crystal	space group	case	method	net spin magnetization integrated over the cell [Bohr magnetons]	maximum local spin moment [Bohr magnetons]
monoclinic Al2In5N7	C2, #5	neutral indium vacancy (V_{In}) (site 1 of 3), 28-atom supercell	LDA	3	0.732